[r²SCAN] YRh4Ga2Al [R-3m], (0001) surface, ending in Y over Rh: workfunction = 2.4 eV
[r²SCAN] titanium molybdenum carbide Ti4MoC4 [I4/m], (110) surface, top layer TiC, then C: workfunction = 3.9 eV
[r²SCAN] Ag6SiO4(SO4) [I41/amd], (001) surface, top layer 4 Ag, then 4 O: workfunction = 4.3 eV
[r²SCAN] Sr-Ca-Ag compound Sr2CaAg2 [P4/mbm], (100) surface, top layer Ag, then Sr: workfunction = 2.7 eV
[r²SCAN] FeB2 [Pnma], (100) surface, ending in 2 B over Fe: workfunction = 5.2 eV
[r²SCAN] Fe-Pt compound Fe2Pt3 [Fdd2], (101) surface, top layer Pt, then FePt: workfunction = 5.0 eV
[r²SCAN] scandium cobalt phosphide Sc2Co12P7 [P-6], (10-10) surface, top layer Co, then P and Sc: workfunction = 4.2 eV
[r²SCAN] W3O7(PO4) [P212121], (001) surface, ending in O over P, O, O, O, W, O, O, WO, O, O, O, W, O, O, W, O, O, O, WO, O, O, W, O, O, O, P, O, O, P, O, O, O, W, O, O, WO, O, O and WO: workfunction = 7.7 eV
[r²SCAN] Mg-Ru-Pd-Sn compound Mg3RuPd2Sn3 [P-62m], (11-20) surface, top layer a half-occupied layer of Sn, then 2 Mg: workfunction = 3.7 eV
[r²SCAN] LiTaO2 [P63/mmc], (10-10) surface, ending in Ta (out of TaO2) over 2 O (out of TaO2) and 2 Li: workfunction = 3.5 eV
[r²SCAN] Ba2LaCu2CoO7 [Pmmm], (100) surface, top layer Ba2LaO2, then Cu2CoO5: workfunction = 1.8 eV
[r²SCAN] Th6Mn23-type Zr6Fe23 [Fm-3m], (111) surface, top layer Fe, then 3 Fe: workfunction = 4.0 eV